| crystal | symmetry | case | functional | result |
|---|---|---|---|---|
| CoNiRuSi6 | Imm2, #44 | under biaxial strain of +1% in the (001) plane | PET-OMat-S (machine-learned potential) | atomic volume 14 Å3/atom |
| alpha-Zr | P63/mmc | +2.25% shear strain between [0001] and [1-100] | r²SCAN | electronic DOS in a window of about ±0.2 eV centered on the Fermi energy 0.845 states/eV per atom; average Fermi velocity 3.700 10⁵ m/s |